Computed values

PBEsol run on hcp indium, hcp (A3) input geometry finished: D_calc = 7.425 g/cm^3, average nearest-neighbor distance = 3.308 Å, lattice parameter a = 3.308 Å, lattice parameter c = 5.420 Å, minimum distance from In to any other atom = 3.308 Å [experiment: In (tetragonal, I4/mmm): density = 7.29 g/cm³ (calculated from X-ray cell)]
PBEsol run on Nb5TaAs2P4 [Imm2, #44], +0.5% equibiaxial strain in (001) finished: d_max from Nb to its first coordination shell = 2.601 Å, strain component in the direction normal to (001) = -0.468 %